Relaxed structures from a DFT study of a Si dangling bond (backed by three Si, a centre of the Pb family) near the interface of HfO2/SiO2 on Si(110)

They can include metastable forms and reference structures, such as a clean host or a free molecule. Learned potentials proposed many of the starting structures, and made any amorphous part.

A reaction's end (H5Hf34O130Si122, net moment 1 μB), relaxed in r2SCAN:
291
Lattice="10.8885 0 0 0 11.549 0 -0.6497 0.8591 35.8661" pbc="T T T"
Si 2.373 5.86 0.079
H 5.088 5.934 0.1
Si 2.542 9.87 0.23
Si 6.816 3.95 0.343
Si 8.038 6.017 0.277
Si 1.173 7.916 0.289
Si 6.797 8.046 0.256
Si 7.985 10.07 0.346
Si 6.544 0.387 0.52
Si 8.15 2.061 0.5
Si 2.618 2.155 0.477
Si 1.119 3.945 0.524
Si 1.259 0.252 0.55
Si 4.336 5.968 1.414
Si 5.363 7.977 2.152
Si 3.892 9.819 2.208
Si 5.412 4.038 2.266
Si 9.361 5.995 2.269
Si 10.746 7.927 2.279
Si 9.362 9.872 2.294
Si 5.205 0.217 2.391
Si 10.791 0.192 2.447
Si 9.457 2.118 2.422
Si 3.955 2.193 2.385
Si 10.721 4.074 2.445
Si 6.65 0.197 4.246
Si 6.67 4.097 4.241
Si 8.028 6.011 4.207
Si 1.194 7.924 4.221
Si 6.622 7.898 4.163
Si 2.591 9.811 4.201
Si 8.003 9.818 4.222
Si 1.266 0.2 4.306
Si 7.993 2.135 4.26
Si 2.568 2.168 4.28
Si 1.202 4.078 4.331
Si 2.519 5.996 4.32
Si 9.37 6.001 6.146
Si 5.294 7.907 6.11
Si 3.948 9.828 6.138
Si 5.295 0.212 6.161
Si 10.731 0.204 6.163
Si 3.949 2.148 6.174
Si 9.361 2.131 6.194
Si 5.302 4.073 6.158
Si 10.714 4.066 6.244
Si 3.937 5.992 6.177
Si 10.744 7.912 6.168
Si 9.359 9.827 6.163
Si 1.233 0.205 8.039
Si 6.62 7.903 8.045
Si 6.634 0.214 8.09
Si 2.584 2.141 8.089
Si 8.005 2.137 8.127
Si 6.651 4.063 8.085
Si 2.585 5.976 8.129
Si 8 5.997 8.057
Si 1.238 7.918 8.079
Si 2.595 9.836 8.079
Si 7.982 9.824 8.088
Si 1.216 4.059 8.157
Si 9.423 6.01 9.924
Si 10.706 11.74 9.882
Si 3.9 2.15 10.043
Si 9.412 2.132 10.032
Si 5.319 4.039 10.031
Si -0.13 7.933 9.988
Si 5.256 7.897 9.969
Si 9.358 9.83 9.999
Si 5.275 11.764 10.008
Si -0.157 4.083 10.088
Si 3.927 5.942 10.081
Si 3.917 9.838 10.051
Si 6.865 4.031 11.832
Si 8.098 6.008 11.82
Si 6.711 7.889 11.795
Si 1.128 11.743 11.767
Si 2.369 2.182 11.866
Si 1.251 7.881 11.897
Si 6.677 11.782 11.888
Si 8.122 2.067 12.004
Si 2.548 5.952 12.025
Si 8.041 9.834 11.966
Si 2.529 9.857 11.992
Si 1.031 4.082 12.147
Si 5.154 0.455 13.637
Si 3.83 2.355 13.614
Si 5.375 4.109 13.55
Si 5.388 8.015 13.692
Si -0.119 11.719 13.722
Si 4.072 6.019 13.832
Si 9.29 6.008 13.829
Si -0.062 7.792 13.808
Si 4.108 9.936 13.769
Si 9.502 9.696 13.865
Si 9.235 1.905 14.136
Si 10.451 4.001 14.172
O 1.255 11.852 14.685
H 5.848 0.74 14.896
H 8.294 6.227 14.916
O 6.375 8.331 14.966
O 3.279 2.795 15.142
O 5.633 3.955 15.22
O 0.86 7.81 15.205
O 3.513 5.489 15.325
O 8.771 9.341 15.31
O 8.242 1.484 15.413
O 3.868 9.714 15.397
O 0.274 4.238 15.672
Si 4.107 4.037 15.864
Si 7.283 9.231 15.945
O 6.843 10.79 16.107
Si 1.258 11.539 16.26
O 0.434 10.154 16.412
Si 7.609 0.585 16.632
Si 0.935 8.624 16.592
Si 3.453 9.922 16.923
O 0.495 1.159 17.009
O 2.7 11.361 16.957
Si -0.119 4.51 17.207
O 2.428 8.688 17.218
O 9.415 5.399 17.355
O 7.192 8.496 17.364
O 6.521 1.41 17.531
O 4.05 3.92 17.452
O 8.782 11.647 17.644
O -0.044 8.012 17.694
O 10.412 3.176 18.045
O 1.074 5.257 18.013
O 4.544 9.937 18.12
Si 0.468 1.931 18.405
O 7.052 5.883 18.637
Si 8.643 5.759 18.708
O 1.929 2.312 19.011
Si 6.505 1.798 19.115
O 8.981 7.333 19.171
Hf 6.848 7.934 19.191
Si 10.481 8.003 19.247
O 7.306 3.16 19.344
Hf 3.643 3.716 19.362
Hf 9.113 11.131 19.501
O -0.118 1.013 19.642
Si 1.254 5.55 19.621
O 4.768 7.902 19.664
Si 4.228 9.481 19.668
O 4.996 2.055 19.755
O 2.84 5.588 19.862
O 7.711 9.619 19.897
O 7.249 0.607 19.978
O 0.586 6.988 20.01
O 10.379 9.447 19.973
O 8.998 4.985 20.088
O 2.729 9.803 20.125
O 0.581 4.366 20.485
O 5.021 4.775 20.505
Hf 6.997 4.549 20.725
O 5.226 10.109 20.772
O 6.7 6.718 21.011
Hf 1.607 1.463 21.07
O 2.988 2.959 21.146
Hf 4.479 6.634 21.415
O 9.033 11.292 21.537
Hf 6.91 10.764 21.623
O 3.172 12.03 21.788
Hf 10.092 4.657 21.925
Hf 4.584 2.106 21.985
O 3.08 7.962 22.014
O 0.719 11.2 21.988
O 6.387 3.056 22.055
O 9.54 7.442 22.087
Hf 2.482 9.996 22.137
Hf 9.991 9.43 22.233
O 8.07 5.022 22.529
O 7.798 9.21 22.615
O 5.647 12.009 22.625
O 9.437 2.871 22.68
O 1.005 2.167 22.819
O 3.391 5.572 22.796
Hf 7.729 7.122 22.811
O 0.941 8.78 22.945
O 0.511 5.545 22.998
O 5.599 7.399 23.098
Hf 10.13 0.878 23.22
Hf 1.775 6.977 23.452
O 3.747 2.888 23.726
Hf 7.571 2.907 23.744
O 3.772 10.017 23.756
O 8.217 0.965 23.87
O 9.797 10.493 23.893
O 5.97 4.679 24.437
Hf 4.004 4.83 24.533
Hf 4.869 8.489 24.616
O 6.274 10.124 24.612
Hf 4.956 11.675 24.572
Hf 1.894 2.296 24.736
O 8.325 6.722 24.748
O 6.038 1.874 24.785
O 3.321 7.122 24.833
O 0.168 1.156 25.002
O 3.113 0.764 25.246
O 2.064 4.277 25.262
O 0.675 6.812 25.356
Hf 8.264 10.533 25.387
O 7.949 3.514 25.643
Hf 7.137 5.442 26.008
O 5.852 7.079 25.991
O 9.703 9.212 25.991
Hf 9.784 7.334 26.115
O 8.849 12.027 26.469
O 3.877 5.409 26.644
O 4.499 9.234 26.594
O 5.258 11.803 26.629
Hf 6.433 2.339 26.73
Hf 1.732 5.674 26.798
O 1.582 2.046 26.873
O 7.358 9.815 27.048
Hf -0.128 12.066 27.031
O 4.383 2.562 27.165
O 8.56 6.139 27.326
Hf 3.239 0.788 27.398
O 6.214 4.271 27.395
O 1.717 10.837 27.354
O 0.124 4.662 27.547
Hf 4.446 7.334 27.453
O 2.434 7.545 27.602
Hf 5.725 10.196 27.914
O -0.137 7.405 27.978
Hf 1.101 9.043 28.238
Hf 4.378 4.168 28.411
O 10.355 10.444 28.44
O 6.776 1.65 28.519
O -0.452 1.748 28.471
O 2.44 4.55 28.468
Hf 1.019 3.034 28.685
O 5.349 8.492 28.931
Hf 9.751 5.666 28.966
O 4.883 6.047 29.02
O 4.279 11.425 29.001
O 2.618 1.823 29.245
O 7.99 11.276 29.612
O 8.236 4.602 29.707
Si 9.457 10.613 29.788
Si 7.279 1.145 29.955
O 0.168 4.334 30.103
O 1.708 9.007 30.052
O 4.661 3.279 30.305
O 9.141 9.137 30.262
Hf 4.087 1.124 30.575
O 8.323 2.168 30.613
O 9.714 6.726 30.642
Hf 5.328 7.198 30.63
O -0.531 11.441 30.839
O 6.01 0.894 30.915
Si 8.153 3.721 31.051
O 7.192 7.505 31.053
Si 8.751 7.889 31.186
O 3.951 8.379 31.346
Si 2.357 8.475 31.455
O 0.417 2.28 31.562
Si 0.031 3.863 31.664
Si 5.173 4.028 31.704
O 4.797 5.574 31.703
O 1.732 7.021 31.804
O 6.772 3.888 31.862
Si -0.241 0.87 32.074
O 9.375 4.048 32.089
O 3.273 11.735 32.09
O 1.081 4.63 32.617
O 8.979 8.372 32.717
O 1.969 9.467 32.663
O 4.425 3.081 32.814
O 9.288 1.125 32.904
Si 1.232 6.185 33.086
Si 2.258 10.994 33.109
O 0.838 11.751 33.056
O -0.235 6.61 33.586
Si 9.565 7.694 34.041
Si 4.387 3.049 34.445
O 2.215 6.42 34.363
Si 9.027 1.188 34.487
O 2.733 10.941 34.67
O 8.186 2.513 34.902
O 2.847 3.077 34.938
O 5.168 4.39 34.942
O 8.414 6.903 34.854
H 5.242 8.909 34.934
O 8.292 11.359 34.929
O 5.066 1.676 34.997
O -0.631 8.836 34.961
O -0.426 1.345 35.179
H -0.495 4.599 35.271

A reaction's end (H5Hf34O130Si122, net moment 1 μB), relaxed in r2SCAN:
291
Lattice="10.8885 0 0 0 11.549 0 -0.6497 0.8591 35.8661" pbc="T T T"
Si 2.393 5.855 0.159
Si 2.537 9.862 0.244
Si 6.747 3.955 0.332
Si 8.01 5.991 0.266
Si 1.167 7.91 0.308
Si 6.703 7.971 0.253
Si 7.897 10.033 0.328
Si 1.222 0.226 0.548
Si 6.488 0.371 0.513
Si 8.092 2.044 0.501
Si 2.577 2.134 0.453
Si 1.098 3.941 0.52
Si 3.916 5.961 2.073
Si 5.296 7.905 2.179
Si 3.877 9.799 2.22
Si 5.345 4.066 2.262
Si 9.324 5.976 2.265
Si 10.713 7.912 2.275
Si 9.32 9.849 2.261
Si 5.173 0.203 2.393
Si 10.758 0.167 2.441
Si 9.427 2.095 2.404
Si 3.922 2.178 2.363
Si 10.686 4.053 2.431
Si 2.582 5.984 4.108
Si 6.631 0.184 4.237
Si 7.978 2.117 4.249
Si 6.651 4.069 4.218
Si 8 5.993 4.205
Si 1.179 7.889 4.203
Si 6.609 7.891 4.158
Si 2.559 9.792 4.196
Si 7.986 9.806 4.205
Si 1.238 0.184 4.298
Si 2.535 2.156 4.258
Si 1.197 4.087 4.295
Si 5.272 0.198 6.147
Si 5.279 4.062 6.13
Si 3.905 5.978 6.09
Si 9.352 5.987 6.138
Si 5.272 7.89 6.095
Si 10.734 7.893 6.148
Si 3.926 9.812 6.127
Si 9.351 9.81 6.141
Si 10.715 0.192 6.157
Si 3.925 2.136 6.151
Si 9.359 2.129 6.173
Si 10.716 4.067 6.214
Si 1.218 0.194 8.03
Si 7.982 5.985 8.046
Si 6.602 7.89 8.03
Si 6.624 0.205 8.069
Si 2.567 2.131 8.073
Si 7.994 2.131 8.104
Si 1.202 4.051 8.138
Si 6.63 4.053 8.06
Si 2.573 5.964 8.067
Si 1.221 7.903 8.064
Si 2.578 9.823 8.069
Si 7.968 9.809 8.065
Si 9.406 5.998 9.914
Si 10.69 11.73 9.871
Si 3.887 2.139 10.026
Si 9.397 2.125 10.016
Si 5.305 4.029 10.009
Si 3.91 5.933 10.035
Si -0.145 7.92 9.974
Si 5.242 7.887 9.957
Si 3.905 9.829 10.039
Si 9.342 9.818 9.98
Si 5.265 11.755 9.99
Si -0.168 4.074 10.072
Si 6.849 4.022 11.816
Si 8.085 5.998 11.812
Si 6.696 7.878 11.787
Si 1.114 11.735 11.756
Si 2.359 2.172 11.853
Si 1.238 7.872 11.884
Si 6.665 11.773 11.872
Si 8.109 2.06 11.991
Si 2.539 5.944 11.992
Si 2.516 9.848 11.98
Si 8.028 9.824 11.95
Si 1.021 4.074 12.132
Si 5.362 4.099 13.538
Si 5.144 0.443 13.624
Si 3.818 2.343 13.605
Si 5.376 8.007 13.686
Si -0.131 11.713 13.712
Si 4.06 6.008 13.81
Si 9.279 6.001 13.82
Si -0.074 7.787 13.798
Si 4.094 9.926 13.76
Si 9.489 9.69 13.852
Si 9.224 1.9 14.126
Si 10.442 3.996 14.166
O 1.241 11.85 14.678
H 5.848 0.72 14.88
H 8.284 6.221 14.909
O 6.359 8.329 14.965
O 3.268 2.783 15.134
O 5.619 3.95 15.21
O 0.845 7.809 15.199
O 3.493 5.477 15.301
O 8.756 9.336 15.297
O 8.237 1.477 15.409
O 3.856 9.71 15.389
O 0.261 4.234 15.668
Si 4.091 4.031 15.852
Si 7.272 9.227 15.942
O 6.838 10.787 16.113
Si 1.249 11.539 16.254
O 0.424 10.155 16.407
Si 7.609 0.581 16.632
Si 0.923 8.624 16.585
Si 3.444 9.918 16.916
O 2.693 11.358 16.948
O 0.495 1.161 17.009
Si -0.124 4.508 17.205
O 2.416 8.685 17.212
O 4.037 3.921 17.442
O 9.411 5.397 17.358
O 7.188 8.49 17.361
O 6.526 1.413 17.533
O 8.783 11.646 17.645
O -0.054 8.015 17.691
O 10.413 3.176 18.047
O 1.069 5.258 18.009
O 4.533 9.932 18.115
Si 0.472 1.932 18.406
O 7.053 5.884 18.645
Si 8.644 5.759 18.714
O 1.933 2.315 19.012
Si 6.511 1.802 19.116
O 8.982 7.333 19.177
Hf 6.852 7.937 19.192
Si 10.481 8.005 19.247
O 7.31 3.165 19.348
Hf 3.649 3.718 19.358
Hf 9.119 11.134 19.503
O -0.112 1.013 19.644
Si 1.255 5.551 19.616
O 4.773 7.908 19.67
Si 4.228 9.486 19.667
O 5.002 2.059 19.756
O 2.842 5.586 19.855
O 7.713 9.623 19.894
O 7.256 0.612 19.98
O 0.589 6.99 20.005
O 10.381 9.448 19.975
O 9.001 4.987 20.094
O 2.73 9.805 20.131
O 0.583 4.37 20.488
O 5.024 4.779 20.506
Hf 7.001 4.551 20.732
O 5.228 10.122 20.765
O 6.703 6.721 21.019
Hf 1.612 1.467 21.075
O 2.994 2.962 21.146
Hf 4.488 6.638 21.421
O 9.036 11.295 21.541
Hf 6.914 10.767 21.621
O 3.178 12.033 21.793
Hf 10.098 4.661 21.931
Hf 4.59 2.11 21.987
O 3.088 7.966 22.021
O 0.724 11.203 21.995
O 6.392 3.061 22.065
O 9.547 7.446 22.096
Hf 2.489 9.999 22.144
Hf 9.995 9.435 22.24
O 8.077 5.026 22.536
O 7.798 9.212 22.612
O 5.657 12.014 22.634
O 9.445 2.876 22.689
O 1.015 2.17 22.826
O 3.401 5.574 22.8
Hf 7.736 7.125 22.82
O 0.52 5.549 23.003
O 0.947 8.784 22.951
O 5.605 7.401 23.11
Hf 10.138 0.882 23.232
Hf 1.783 6.981 23.458
O 3.76 2.894 23.729
Hf 7.579 2.912 23.756
O 3.782 10.02 23.763
O 8.229 0.974 23.886
O 9.799 10.495 23.901
O 5.983 4.683 24.452
Hf 4.017 4.838 24.538
Hf 4.879 8.493 24.628
O 6.285 10.129 24.629
Hf 4.965 11.68 24.58
Hf 1.905 2.302 24.742
O 6.052 1.876 24.806
O 8.336 6.725 24.759
O 3.332 7.12 24.839
O 0.184 1.159 25.011
O 3.123 0.775 25.256
O 2.083 4.284 25.273
O 0.688 6.816 25.366
Hf 8.274 10.544 25.407
O 7.963 3.519 25.653
Hf 7.152 5.446 26.023
O 5.868 7.086 26.007
O 9.703 9.216 26.005
Hf 9.797 7.337 26.125
O 8.871 12.039 26.48
O 4.51 9.239 26.604
O 5.254 11.806 26.638
Hf 6.452 2.337 26.75
O 3.899 5.417 26.655
Hf 1.753 5.683 26.807
O 1.598 2.057 26.885
Hf -0.111 12.079 27.048
O 7.369 9.847 27.078
O 4.406 2.566 27.195
O 8.578 6.141 27.338
Hf 3.25 0.799 27.412
O 6.242 4.269 27.418
O 1.736 10.843 27.37
Hf 4.463 7.345 27.472
O 0.143 4.675 27.566
O 2.448 7.551 27.612
Hf 5.724 10.212 27.928
O -0.127 7.419 27.99
Hf 1.115 9.047 28.259
Hf 4.4 4.187 28.421
O 6.816 1.598 28.518
O -0.437 1.766 28.484
O 2.459 4.562 28.479
O -0.507 10.465 28.461
Hf 1.038 3.047 28.701
O 5.351 8.509 28.948
Hf 9.775 5.673 28.981
O 4.908 6.064 29.04
O 4.287 11.438 29.02
O 2.626 1.833 29.268
O 8.256 4.624 29.732
O 8.04 11.272 29.694
Si 9.52 10.637 29.832
Si 7.307 1.143 29.978
O 0.193 4.335 30.133
O 1.723 8.986 30.072
O 4.692 3.287 30.304
O 9.267 9.157 30.329
Hf 4.099 1.139 30.594
O 8.335 2.19 30.627
O 9.775 6.725 30.662
Hf 5.362 7.222 30.653
O 6.025 0.906 30.925
O -0.454 11.483 30.858
O 7.253 7.527 30.962
Si 8.171 3.74 31.074
Si 8.806 7.89 31.19
O 3.982 8.416 31.354
Si 2.388 8.49 31.48
O 0.433 2.308 31.642
Si 0.053 3.892 31.704
Si 5.188 4.036 31.706
O 4.81 5.581 31.702
O 6.786 3.901 31.886
O 1.803 7.032 31.878
Si -0.221 0.89 32.122
O 9.39 4.074 32.115
O 3.279 11.763 32.118
O 1.107 4.655 32.66
O 8.963 8.324 32.744
O 1.981 9.494 32.671
O 4.415 3.083 32.797
O 9.275 1.102 32.913
Si 2.271 11.014 33.136
O 0.848 11.772 33.118
Si 1.292 6.199 33.156
H 5.81 7.507 33.199
O -0.175 6.637 33.642
Si 9.575 7.679 34.071
Si 4.342 3.048 34.428
Si 8.953 1.152 34.488
O 2.276 6.417 34.45
O 2.75 10.935 34.697
O 8.123 2.49 34.898
O 2.798 3.061 34.907
O 5.103 4.401 34.928
O 8.43 6.873 34.879
H 5.137 8.811 34.936
O 8.177 11.327 34.89
O 5.023 1.681 34.99
O 10.245 8.84 34.984
O -0.521 1.273 35.221
H -0.499 4.624 35.25

A reaction's end (H5Hf34O130Si122, net moment 1 μB), relaxed in r2SCAN:
291
Lattice="10.8885 0 0 0 11.549 0 -0.6497 0.8591 35.8661" pbc="T T T"
Si 6.706 3.986 0.238
Si 2.412 5.859 0.164
Si 6.588 8.071 0.16
Si 1.211 7.927 0.304
Si 2.562 9.879 0.26
Si 7.91 10.048 0.323
Si 2.577 2.111 0.444
Si 6.506 0.392 0.502
Si 8.095 2.099 0.464
Si 1.123 3.94 0.517
Si 1.214 0.22 0.566
Si 3.936 5.975 2.074
Si 5.377 4.091 2.231
Si 5.323 7.914 2.173
Si 3.908 9.813 2.228
Si 3.951 2.197 2.339
Si 10.748 7.937 2.265
Si 9.326 9.849 2.256
Si 5.198 0.223 2.389
Si 10.745 0.176 2.445
Si 9.418 2.11 2.386
Si 10.726 4.035 2.438
Si 9.447 5.985 2.393
Si 2.599 5.994 4.104
Si 6.65 0.195 4.235
Si 7.992 2.13 4.247
Si 2.568 2.161 4.246
Si 6.665 4.079 4.203
Si 8.018 5.999 4.227
Si 1.207 7.906 4.205
Si 6.628 7.896 4.155
Si 2.581 9.813 4.197
Si 8 9.812 4.204
Si 1.25 0.2 4.289
Si 1.23 4.086 4.306
Si 5.295 0.206 6.149
Si 3.947 2.141 6.147
Si 5.295 4.071 6.12
Si 3.92 5.986 6.089
Si 5.288 7.898 6.092
Si 10.75 7.903 6.144
Si 3.945 9.824 6.129
Si 9.368 9.82 6.138
Si 10.733 0.204 6.154
Si 9.375 2.138 6.17
Si 10.734 4.074 6.215
Si 9.371 5.995 6.158
Si 1.233 0.202 8.03
Si 6.616 7.898 8.029
Si 6.643 0.212 8.071
Si 2.584 2.138 8.069
Si 8.01 2.14 8.102
Si 1.218 4.057 8.14
Si 6.644 4.06 8.056
Si 2.587 5.972 8.066
Si 7.996 5.992 8.06
Si 1.236 7.912 8.063
Si 2.594 9.831 8.07
Si 7.985 9.816 8.064
Si 9.42 6.005 9.925
Si 10.704 11.736 9.871
Si 3.9 2.145 10.024
Si 9.41 2.132 10.017
Si 5.318 4.035 10.006
Si 3.923 5.939 10.034
Si -0.13 7.927 9.975
Si 5.255 7.894 9.956
Si 3.918 9.835 10.04
Si 9.357 9.824 9.981
Si 5.279 11.761 9.99
Si -0.154 4.08 10.075
Si 6.86 4.027 11.817
Si 8.095 6.003 11.82
Si 6.707 7.883 11.787
Si 1.126 11.74 11.758
Si 2.371 2.176 11.852
Si 1.251 7.877 11.886
Si 6.677 11.778 11.873
Si 8.12 2.065 11.991
Si 2.552 5.948 11.992
Si 8.04 9.828 11.951
Si 2.529 9.854 11.982
Si 1.033 4.078 12.135
Si 5.372 4.102 13.54
Si 5.157 0.447 13.626
Si 3.829 2.346 13.605
Si 5.385 8.01 13.686
Si -0.122 11.714 13.714
Si 4.07 6.011 13.81
Si 9.289 6.003 13.827
Si -0.063 7.788 13.8
Si 4.105 9.931 13.764
Si 9.498 9.691 13.854
Si 9.233 1.901 14.129
Si 10.452 3.996 14.169
O 1.249 11.848 14.683
H 5.859 0.728 14.88
H 8.301 6.225 14.921
O 6.368 8.327 14.965
O 3.276 2.786 15.133
O 5.626 3.953 15.213
O 0.852 7.807 15.202
O 3.501 5.481 15.301
O 8.764 9.336 15.299
O 8.246 1.476 15.411
O 3.866 9.714 15.392
O 0.267 4.232 15.674
Si 4.098 4.034 15.853
Si 7.28 9.226 15.943
O 6.844 10.785 16.112
Si 1.253 11.535 16.258
O 0.429 10.151 16.41
Si 7.613 0.58 16.633
Si 0.929 8.621 16.589
Si 3.449 9.917 16.919
O 0.495 1.155 17.012
O 2.696 11.356 16.954
Si -0.123 4.503 17.21
O 2.424 8.682 17.212
O 4.038 3.922 17.443
O 9.412 5.392 17.362
O 7.192 8.489 17.363
O 6.527 1.41 17.532
O 8.784 11.643 17.648
O -0.046 8.01 17.696
O 10.411 3.17 18.049
O 1.07 5.25 18.017
O 4.537 9.93 18.119
Si 0.469 1.926 18.408
O 7.052 5.879 18.645
Si 8.643 5.755 18.716
O 1.93 2.31 19.015
Si 6.508 1.796 19.116
O 8.981 7.329 19.176
Hf 6.849 7.931 19.192
Si 10.48 8 19.25
O 7.307 3.159 19.351
Hf 3.644 3.712 19.358
Hf 9.114 11.129 19.507
O -0.116 1.008 19.647
Si 1.252 5.544 19.625
O 4.769 7.901 19.67
Si 4.225 9.479 19.669
O 4.998 2.053 19.754
O 2.839 5.581 19.864
O 7.709 9.617 19.897
O 7.251 0.605 19.981
O 0.585 6.983 20.012
O 10.377 9.443 19.979
O 8.997 4.983 20.097
O 2.726 9.796 20.13
O 0.579 4.363 20.494
O 5.021 4.772 20.507
Hf 6.997 4.546 20.734
O 5.222 10.113 20.77
O 6.699 6.715 21.02
Hf 1.605 1.463 21.078
O 2.99 2.956 21.148
Hf 4.48 6.63 21.42
O 9.03 11.289 21.545
Hf 6.908 10.76 21.624
O 3.171 12.026 21.79
Hf 10.092 4.656 21.936
Hf 4.585 2.101 21.986
O 3.08 7.958 22.023
O 0.718 11.197 21.998
O 6.386 3.054 22.066
O 9.54 7.439 22.099
Hf 2.481 9.992 22.142
Hf 9.988 9.427 22.243
O 8.07 5.019 22.54
O 7.791 9.205 22.614
O 5.65 12.007 22.636
O 9.44 2.869 22.692
O 1.008 2.16 22.834
O 3.394 5.568 22.804
Hf 7.728 7.118 22.823
O 0.514 5.544 23.008
O 0.94 8.777 22.954
O 5.598 7.394 23.108
Hf 10.131 0.873 23.236
Hf 1.776 6.976 23.463
O 3.752 2.879 23.733
Hf 7.574 2.905 23.756
O 3.775 10.016 23.761
O 8.223 0.967 23.89
O 9.789 10.487 23.904
O 5.974 4.675 24.452
Hf 4.008 4.821 24.537
Hf 4.87 8.487 24.623
O 6.275 10.123 24.631
Hf 4.955 11.675 24.583
Hf 1.894 2.288 24.749
O 6.046 1.868 24.806
O 8.329 6.721 24.763
O 3.322 7.119 24.844
O 0.174 1.146 25.019
O 3.112 0.762 25.263
O 2.069 4.271 25.271
O 0.674 6.807 25.374
Hf 8.264 10.535 25.412
O 7.956 3.513 25.653
Hf 7.142 5.44 26.023
O 5.857 7.079 26.004
O 9.695 9.212 26.011
Hf 9.786 7.334 26.136
O 8.86 12.028 26.488
O 3.885 5.404 26.649
O 4.494 9.231 26.6
O 5.247 11.797 26.64
Hf 6.448 2.329 26.749
Hf 1.738 5.664 26.806
O 1.586 2.048 26.894
O 7.355 9.834 27.081
Hf -0.121 12.064 27.057
O 4.398 2.556 27.187
O 8.564 6.135 27.344
Hf 3.24 0.793 27.419
O 6.232 4.26 27.414
O 1.724 10.834 27.382
Hf 4.443 7.333 27.46
O 0.127 4.67 27.576
O 2.429 7.534 27.613
Hf 5.707 10.2 27.926
O -0.149 7.421 28.008
Hf 1.112 9.038 28.273
Hf 4.389 4.173 28.414
O 6.811 1.595 28.519
O -0.446 1.753 28.491
O 2.447 4.548 28.478
O 10.369 10.439 28.477
Hf 1.024 3.04 28.713
O 5.322 8.498 28.945
Hf 9.758 5.677 28.993
O 4.895 6.051 29.025
O 4.282 11.434 29.023
O 2.622 1.831 29.272
O 8.237 4.626 29.745
O 8.039 11.27 29.692
Si 9.513 10.63 29.85
Si 7.304 1.139 29.976
O 0.182 4.348 30.137
O 1.74 8.982 30.081
O 4.7 3.279 30.291
O 9.249 9.17 30.399
Hf 4.1 1.139 30.599
O 8.33 2.188 30.625
Hf 5.344 7.201 30.638
O 9.738 6.728 30.678
O 6.024 0.898 30.926
O -0.45 11.491 30.852
O 7.217 7.54 30.997
Si 8.16 3.734 31.083
Si 8.774 7.886 31.228
O 3.985 8.383 31.389
Si 2.391 8.486 31.497
O 0.436 2.316 31.624
Si 0.046 3.897 31.706
Si 5.18 4.018 31.705
O 4.805 5.563 31.702
O 6.777 3.883 31.904
O 1.777 7.037 31.888
Si -0.214 0.898 32.113
O 9.383 4.069 32.12
O 3.285 11.758 32.119
O 1.098 4.657 32.667
O 1.989 9.497 32.682
O 4.395 3.031 32.766
O 8.917 8.282 32.795
O 9.286 1.114 32.908
Si 2.272 11.02 33.141
O 0.854 11.781 33.107
Si 1.285 6.199 33.169
O -0.182 6.627 33.674
H 6.325 6.828 33.801
Si 9.606 7.704 34.116
Si 4.293 2.962 34.399
Si 8.967 1.162 34.483
O 2.285 6.418 34.451
O 2.747 10.961 34.7
O 8.144 2.507 34.882
O 2.744 2.94 34.861
O 4.993 4.321 34.934
O -0.55 8.892 34.939
O 8.187 11.34 34.882
O 5.021 1.623 34.966
H 4.87 9.231 35.022
O 8.512 6.976 35.069
O -0.507 1.27 35.22
Si 6.865 6.909 35.191
H -0.488 4.627 35.259
